## Ru(0001), with a full layer of H in fcc hollows, reacted F2 (split into HF (with H from the slab, with no bond to the surface) and F (on Ru)), coverage 0.99 per nm²
r²SCAN on r²SCAN+rVV10 geometries results
remark: other products may be lower
surface work function in the presence of the adsorbate: 5.70 eV

## bare NiAl(110), intact adsorbed CF2, coverage 1.08 per nm²
r²SCAN on r²SCAN+rVV10 geometries results
remark: at best metastable, as a reacted form is lower
surface work function in the presence of the adsorbate: 4.75 eV

## clean (110) surface of tungsten, intact adsorbed HfI4, coverage 0.88 per nm²
r²SCAN on r²SCAN+rVV10 geometries results
remark: partly dissociated, with a bond stretched by over 18%
surface work function in the presence of the adsorbate: 3.96 eV

## Mo(110), with half a layer of O in threefold hollows (2×1), intact adsorbed EtCOOH, coverage 0.89 per nm²
r²SCAN on r²SCAN+rVV10 geometries results
surface work function in the presence of the adsorbate: 4.15 eV

## adsorbate-free (111) surface of CoSi2 with Si/Co/Si as its top three atomic layers, reacted NF3 (split into N (on Co and Si) and 3 × F (on Si)), coverage 0.91 per nm²
r²SCAN on r²SCAN+rVV10 geometries results
remark: other products may be lower
surface work function in the presence of the adsorbate: 5.66 eV

## NiSi(010) (clean surface, Pnma indexing, b = shortest axis), intact adsorbed HNEtMe, coverage 0.89 per nm²
r²SCAN on r²SCAN+rVV10 geometries results
remark: the thin slab distorts; the surface is metastable, as it has a lower form
surface work function in the presence of the adsorbate: 3.63 eV

## clean (111) surface of rhodium, adsorbed product of the step N2H4 → NHNH2* + H* (N2H4 dissociates at a bond to H), coverage 1.01 per nm²
r²SCAN on r²SCAN+rVV10 geometries results
remark: the product may have lower forms
surface work function in the presence of the adsorbate: 4.07 eV

## clean (111) surface of copper, intact adsorbed SO2, coverage 1.14 per nm²
r²SCAN on r²SCAN+rVV10 geometries results
surface work function in the presence of the adsorbate: 5.06 eV

## bare RuAl(110), adsorbed atomic F, coverage 1.00 per nm²
r²SCAN on r²SCAN+rVV10 geometries results
surface work function in the presence of the adsorbate: 4.90 eV

## TiN(100) (clean surface), intact adsorbed EtI, coverage 0.86 per nm²
r²SCAN on r²SCAN+rVV10 geometries results
surface work function in the presence of the adsorbate: 2.45 eV

## Ir(111) surface with a 1/4 ML (2×2) oxygen overlayer in fcc hollow sites, reacted CF (split into CO (with O from the slab, on Ir) and F (on Ir)), coverage 0.98 per nm²
r²SCAN on r²SCAN+rVV10 geometries results
remark: other products may be lower
surface work function in the presence of the adsorbate: 6.16 eV

## clean (0001) surface of cobalt, reacted Si(nPr)Cl3 (split into C3H7ClSi (on Co) and 2 × Cl (on Co)), coverage 1.19 per nm²
r²SCAN on r²SCAN+rVV10 geometries results
remark: other products may be lower
surface work function in the presence of the adsorbate: 4.46 eV

## bare C54-TiSi2(001), reacted CoCp(CO)2 (split into C5H5Co (on Si and Ti), CO (on Ti) and CO (on Si and Ti)), coverage 0.64 per nm²
r²SCAN on r²SCAN+rVV10 geometries results
remark: the thin slab distorts; the surface is metastable, as it has a lower form; other products may be lower
surface work function in the presence of the adsorbate: 4.06 eV